DFT (PBEsol) run on Mg3 S2 Se1 Te1 Zn1 (Pmm2), Pmm2 atomic arrangement with 29% mixed pairs finished: energy relative to the Pmm2 ordering with 57% unlike pairs = -3.467 meV per atom